First-principles data

orthorhombic Si4Ge3Sn (Cmm2), V_Ge (q = 0) (next to 1 Ge, 2 Si and 1 Sn), cell size N_atoms = 32 by HSE06 -> computed gap between filled and empty levels 0.000 eV
monoclinic barium tungstate (C2/c), Co_W, 1/4 substitution by r²SCAN -> computed gap between filled and empty levels 0.687 eV
Ti2FePtSb2 (Fdd2), Si substituting for Sb, 1 in 8 by mTASK (remark: doubtful: the moment doesn't fit the electron count, so bands are partly filled on this k-mesh) -> computed gap between filled and empty levels 0.000 eV
rhombohedral Sc7AlN8 (R-3m), O_N (site 2 of 4), 4.17% O-doped by PBEsol -> computed gap between filled and empty levels 0.000 eV
trigonal Cd7ZnTe8 (P3m1), As_Te (site 3 of 8), 1/24 substitution by HSE06 -> computed gap between filled and empty levels 0.000 eV
triclinic PbSnS2 (P-1) by sX-LDA -> computed gap between filled and empty levels 0.000 eV
tetragonal nickel tantalate (P42/mnm), Zn_Ta, 1/8 substitution by HSE06 -> computed gap between filled and empty levels 0.602 eV, net spin moment of the cell 5 μB, largest spin moment on one atom 1.714 μB
rhombohedral IrAlF6 (R-3), Ru_Ir, 1/4 substitution by HSE06 -> computed gap between filled and empty levels 2.835 eV, net spin moment of the cell 1 μB, largest spin moment on one atom 0.743 μB
trigonal lithium potassium sulphate, Cd_Li, 1/6 substitution by DD-r2SCANH -> computed gap between filled and empty levels 4.279 eV, net spin moment of the cell 1 μB, largest spin moment on one atom 0.322 μB
Pb8Se5Te3 (R-3m) by HSEsol+SOC -> computed gap between filled and empty levels 0.169 eV
trigonal In8Te3Se4S (P3m1) by LDA -> computed gap between filled and empty levels 0.071 eV
cubic Nb3Al2C (P4132) by mBJ -> computed gap between filled and empty levels 0.000 eV